Calculated properties

crystal; space group; system; functional; remark; work function Φ [eV]
hexagonal Ti3Co2Au3 intermetallic; P-62m, #189; (10-10) face, film 11.8 angstroms in thickness; DFT-LDA; -; 4.32
MgZrAg; -; (110) film, about 12 Å thick (on the ordered crystal's own axes), with Zn for the outermost Ag; HSE06 hybrid DFT; -; 4.12
orthorhombic calcium arsenide (CaAs2); Pnma, #62; (001) face, film 5.2 angstroms in thickness; r2SCAN meta-GGA; -; 3.47
ZrInSeS; R3m; (11-20) surface, 7.2 Å film; HSE06 hybrid DFT; -; 4.07
Ni3Ag3Sn2; R-3m; (11-20) surface, 8.7 Å film; r2SCAN+rVV10; -; 4.59
hafnium zirconium titanium telluride (Hf2ZrTiTe8); -; neutral Hf vacancy in a sheet, simulation box of 36 atoms; r2SCAN meta-GGA; -; 5.43
Ca3ZnAl3Ge2; P-62m; (10-10) surface, 18.1 Å film; r2SCAN meta-GGA; -; 2.86
tetragonal ytterbium silver silicide (YbAg2Si2); I4/mmm, #139; (100) face, film 6.2 angstroms in thickness; HSE06 hybrid DFT; doubtful; 4.08
NbCr2; P63/mmc; (10-10) surface, 12.6 Å film; r2SCAN meta-GGA; -; 4.10
MoSi2-type Ti2Pd(101) slab; -; film 14.7 angstroms in thickness; DFT (PBEsol); -; 3.35
RuBiAs; P21/c; (010) surface, 6.4 Å film; SG4; -; 4.22
UGeO4; I41/a; (001) surface, 11.0 Å film; MS-B86bl; doubtful; 4.14
ZrNbMn4; P-3m1; (10-10) surface, 12.5 Å film; DFT (PBEsol); doubtful; 3.87
Sr4Ca3Au2; C2/m; (010) surface, 8.3 Å film; BEEF-vdW; -; 2.77
tetragonal copper arsenide (Cu4As); I4/m, #87; (110) face, film 12.3 angstroms in thickness; DFT-LDA; -; 4.52
rhombohedral palladium nickel germanide (Pd2NiGe4); R-3m, #166; (11-20) face, film 5.8 angstroms in thickness; HSE12s; -; 4.81
orthorhombic tantalum niobium tungsten silicide (TaNbWSi6); Fmm2, #42; (010) face, film 8.0 angstroms in thickness; r2SCAN+D3(BJ)-ATM; -; 4.32
ScTiGe4; -; (010) film, about 9 Å thick (on the ordered crystal's own axes), with Lu for the outermost Sc; optB88-vdW; -; 4.15
trigonal SbSe2; P-3m1, #164; two-dimensional crystal, 2 ML; vdW-DF2; -; 6.03
orthorhombic yttrium aluminum nitride (Y3AlN); Cmcm, #63; (110) face, film 6.8 angstroms in thickness; r2SCAN meta-GGA; -; 2.53
rhombohedral indium aluminum telluride (InAlTe3); R3m, #160; two-dimensional crystal, 2 ML; r2SCAN+D3(BJ); doubtful; 5.41
ScNiSn; -; (100) film, about 10 Å thick, with Ge for the outermost Sn; r2SCAN meta-GGA; -; 4.37
rhombohedral yttrium selenide (Y3Se2); R-3c, #167; (10-11) face, film 8.5 angstroms in thickness; HISS; -; 3.08
Pt2Ag3; -; (110) film, about 9 Å thick ({210} on the underlying cubic axes); N12; -; 4.43